1. C54-type TiSi2(001), clean and reconstructed, after N adsorption at 11.5 nm⁻², removal of one surface atom as Ti(g), surface unit cell of 1.57 nm²: r²SCAN+rVV10 (remark: not checked against measurements; a rebuilt layer, which a real surface needn't reach; an upper bound) removal energy (at the easiest site found, with any ligands taken from the surface) 6.35 eV
2. ferroelectric orthorhombic HfO2, substitutional Lu on the Hf site, charge +1, spin 1, about C1 symmetry, nucleus: O with 3 Hf at 2.05 to 2.29 Å, 2.36 Å from the atom with the most spin: DD-PBE0 on HSE06 geometries (remark: a lower, rearranged state exists; the electron may be partly the host's own) isotropic ¹⁷O hyperfine coupling a -18.2 MHz, axial ¹⁷O hyperfine coupling b (A∥ = a + 2b) -24.4 MHz, quadrupole coupling eQVzz/h of ¹⁷O -5.07 MHz, net spin on the atom (in its Voronoi cell) 0.300 electrons
3. AlN(10-10) with one NH2 adsorbed at each top-layer Al site and one H at each top-layer N site, C atom (bonded to 3 H and Al; C-Al 1.97 Å) of intact adsorbed AlMe2Cl, adsorbed at a surface density of 1.08 × 10¹⁴ per cm²: r²SCAN+rVV10 shortest bond length C-H 1.09 Å, longest bond length C-H 1.10 Å, height above the adsorbate-free surface's top heavy atom 1.7 Å
4. TiO2-terminated tetragonal SrTiO3 (001), bare before modification, with 2.5 O/nm² substituted by 2 Cl each, surface unit cell of 1.21 nm²: RPBE//r²SCAN+rVV10 shift of the vacuum level from the unmodified surface (against the potential deep in the slab) 1.70 eV
5. amorphous In-Ga-Zn oxide (In:Ga:Zn = 1:4:1), O atom (neighbours Ga at 1.83 Å (which has 4 O), Ga at 1.83 Å (4 O), Zn at 1.90 Å (4 O)), defect-free, quenched sample 1, 1 eV broadening, energy scale calibrated to ZnO's measured peak: r²SCAN with a full core hole (remark: such values missed their lab check; a learned potential made the glass) onset of the O K-edge absorption (where the cross-section reaches 0.25 Mb) 533.22 eV, centroid of the O K-edge absorption (over 528 to 548 eV) 538.70 eV, peak energy of the O K-edge absorption (1st of 2 peaks) 535.4 eV, peak energy of the O K-edge absorption (2nd of 2 peaks) 537.7 eV
6. wurtzite GaN (P63mc), Rh on Ga's site, charge +1, spin 1/2, about C1 symmetry, nucleus: Ga with 4 N at 1.93 to 1.98 Å, 3.25 Å from the atom with the most spin: DFT-HSE06 (remark: the isotropic part lacks core polarization) isotropic ⁶⁹Ga hyperfine coupling a 31.4 MHz, axial ⁶⁹Ga hyperfine coupling b (A∥ = a + 2b) 2.87 MHz
7. aqueous Ge-Sn oxidation by CH3CO3H (GeSn cluster model: Ge(OH)3-SnH3), extra explicit H2O: 3, etchant: 1 mol/L, reaction type: multistep oxidation: r²SCAN-D4/SMD//B3LYP-D4 (remark: this method missed its lab check; the change with temperature is unreliable) log10 of the Eyring rate per bond in s⁻¹ (80 °C, 1 mol/L of etchant) 1.0
8. Co(iPr-dad)2 adsorbed on Co/Si-terminated CoSi(100) precovered with 15.4 Si per nm², 1.56 nm² cell, iPr-dad: 1,4-diisopropyl-1,4-diazabutadiene: r²SCAN+rVV10//rev-vdW-DF2 (remark: the same calculation in rev-vdW-DF2 missed its lab check on clean surfaces; the surface itself rearranges; an adsorbed state may be short-lived; the layer is metastable; the slab's lower magnetic state isn't used) adsorption energy (negative if bound) -1.85 eV
9. transition state for the gas-phase ligand-exchange reaction WH(CH3)5 + AlH3 → WH2(CH3)4 + AlH2(CH3), on the S = 0 spin surface: ωB97X-D3(BJ) Al-C distance (forming bond) 2.44 Å, Al-C Mayer bond order (forming bond) 0.29
10. Sn/Ti(0001) (single adatom): r²SCAN+rVV10 (remark: this method missed its lab check on barriers) hopping diffusion barrier in the easiest direction 0.012 eV
11. interstitial H in amorphous In-Ga-Sn oxide (In:Ga:Sn = 1:1:1), charge +1, as a hydroxyl whose O is bonded to Ga at 1.95 Å, Sn at 2.19 Å, with the next O 2.06 Å from H: DFT-r2SCAN (remark: a learned potential made the glass; this method's wavenumbers just missed their lab check) harmonic O-H stretch wavenumber 3546 cm-1, O-H bond length 0.976 Å, Bader charge of H 0.60 e
12. rutile SnO2, Ga–Sb defect pair (Ga_{Sn}–Sb_{Sn}), lowest formation energy configuration for each q: HSEsol (remark: the pair may not be bound; its two charges lie on unlike sites or axes; one charge would lose its carrier to a band; not checked against measurements) transition level above valence band (+2/+1) -0.08 eV, pressure coefficient of the transition level's height above the valence band (+2/+1) -10 meV/GPa, pressure coefficient of the transition level's depth below the conduction band (+2/+1) 64 meV/GPa